compound  space group  theory  net magnetic moment μ [Bohr magnetons per atom]
cubic nickel ditelluride  Pa-3, #205  r2SCAN  0.0
orthorhombic Pd$_{2}$MgCa$_{6}$  Immm, #71  r2SCAN  0.0
tetragonal ordered K$_{2}$MgZr$_{0.5}$Ti$_{0.5}$Si$_{2}$  P-42m, #111  r2SCAN  0.0
orthorhombic Ga$_{4}$ZnFe$_{2}$Ge  Pnnm, #58  r2SCAN  0.0
rhombohedral H$_{6}$O$_{2}$TeCl$_{6}$  R-3, #148  r2SCAN  0.0
SiAs  P21/m  r2SCAN  0.0
tetragonal lithium superoxide  P-42$_{1}$m, #113  r2SCAN  0.0
tetragonal NbSr$_{2}$O$_{4}$  I4/mmm, #139  r2SCAN  0.0